formula & symmetry & case & functional & remark & result \\
\hline
trigonal Pb$_{3}$P$_{2}$Se$_{6}$ & P$\bar{3}$ & -2% uniaxial strain along [1-100] & hybrid DFT (HSE06) & - & unit-cell edge length c 6.789 Å; ρ$_{calc}$ 6.085 g/cm³; average nearest-neighbour interatomic distance 2.481 Å; shortest P–neighbor distance in the first coordination shell 2.260 Å; longest P–neighbour distance in the first coordination sphere 2.266 Å; average transverse strain 0.767 % \\
SrMg2Sb2O8 & R-3 & +1.5% biaxial strain in the (0001) plane & hybrid DFT (HSE06) & - & calculated direct band gap 3.761 eV; hole effective mass (harmonic mean over directions) 2.812 m_e; strain energy per atom 3.224 meV per atom; average in-plane stress (tensile positive) 2.600 GPa \\
Ta2MoWSi2C6 & Cm & +1.2% biaxial strain in the (001) plane & DFT (r2SCAN) & - & longest Mo–neighbour distance in the first coordination sphere 2.151 Å; out-of-plane strain ε$_{⊥}$ for the (001) orientation -1.053 % \\
rhombohedral CaSrSTe & R3m & - & AFQMC & - & cohesive energy 4.371 eV atom⁻¹ \\
MgCd3Te4 & I-42m & -1.5% biaxial strain in the (110) plane & hybrid DFT (HSE06) & - & unit-cell edge length a 6.531 Å; unit-cell edge length c 12.88 Å; ρ$_{calc}$ 5.272 g/cm³; average nearest-neighbour interatomic distance 2.794 Å; shortest Cd–neighbor distance in the first coordination shell 2.822 Å; longest Cd–neighbour distance in the first coordination sphere 2.834 Å \\
rhombohedral TaWCo$_{3}$Cu & R3m & - & WC & - & electronic density of states near the Fermi level (within about 0.2 eV) 1.638 states/eV per atom; degree of spin polarisation around E$_{F}$ -26.77 %; highest spin moment of any atom 0.749 μ_B \\
triclinic C$_{16}$H$_{11}$ClO & P1 & +1.5% uniaxial strain along [010] & r2SCAN+D3(BJ) & doubtful: the cell may not be fully relaxed & average electron effective mass 5.86 m_e \\
tetragonal In$_{4}$SbSe$_{3}$ & I4/mmm & +1% biaxial strain in the (001) plane & MS-PBEl & - & electronic density of states near the Fermi level (within about 0.2 eV) 0.359 states/eV per atom \\